Computed values

Zr7C2N5 in C2/m, monoclinic, neutral antisite N on the C sublattice, supercell of 42 atoms; r2SCAN meta-GGA; mean outward shift of the defect site's first shell of neighbours: 0.009 Å; largest shift of a host atom: 0.030 Å
Cu6Au5Ni in Cmmm, orthorhombic, neutral vacancy on the Au sublattice (site 1 of 3), supercell of 36 atoms; r2SCAN meta-GGA; mean outward shift of the defect site's first shell of neighbours: -0.073 Å; largest shift of a host atom: 0.103 Å
InZn3Au4 in P4/mmm, tetragonal, neutral vacancy on the Au sublattice, supercell of 32 atoms; r2SCAN meta-GGA; mean outward shift of the defect site's first shell of neighbours: -0.075 Å; largest shift of a host atom: 0.357 Å
IrCuGeS4 in Imma, orthorhombic, neutral vacancy on the Cu sublattice, supercell of 28 atoms; r2SCAN meta-GGA; mean outward shift of the defect site's first shell of neighbours: 0.001 Å; largest shift of a host atom: 0.079 Å
Pd3MnCa2As4 in P-4m2, tetragonal, neutral antisite Pd on the As sublattice (site 2 of 3), supercell of 30 atoms; r2SCAN meta-GGA; mean outward shift of the defect site's first shell of neighbours: 0.190 Å; largest shift of a host atom: 0.277 Å
AlGaIn2P4 in P3m1, trigonal, neutral antisite Al on the In sublattice (site 1 of 2), supercell of 32 atoms; r2SCAN meta-GGA; mean outward shift of the defect site's first shell of neighbours: -0.131 Å; largest shift of a host atom: 0.148 Å
RhLi3H4 in Cmcm, orthorhombic, neutral vacancy on the H sublattice (site 2 of 2), supercell of 48 atoms; r2SCAN meta-GGA; mean outward shift of the defect site's first shell of neighbours: -0.012 Å; largest shift of a host atom: 0.131 Å
Co2FeS4 in I41/amd, tetragonal, neutral antisite Fe on the Co sublattice, supercell of 28 atoms; r2SCAN meta-GGA; mean outward shift of the defect site's first shell of neighbours: -0.005 Å; largest shift of a host atom: 0.022 Å
cubic Laves phase Cr2Zr, neutral antisite Zr on the Cr sublattice, supercell of 24 atoms; r2SCAN meta-GGA; mean outward shift of the defect site's first shell of neighbours: 0.131 Å; largest shift of a host atom: 0.131 Å
KFeSSe in P2, neutral S vacancy, 32-atom cell; r2SCAN meta-GGA; mean outward shift of the defect site's first shell of neighbours: 0.395 Å; largest shift of a host atom: 0.444 Å
ordered Si0.5Ge0.5 in R3, rhombohedral, neutral vacancy on the Ge sublattice (next to 4 Si), supercell of 32 atoms; r2SCAN meta-GGA; mean outward shift of the defect site's first shell of neighbours: -0.467 Å; largest shift of a host atom: 1.480 Å
NbHf4N5 in I4/m, tetragonal, neutral vacancy on the N sublattice (next to 5 Hf and 1 Nb), supercell of 30 atoms; r2SCAN meta-GGA; mean outward shift of the defect site's first shell of neighbours: -0.015 Å; largest shift of a host atom: 0.102 Å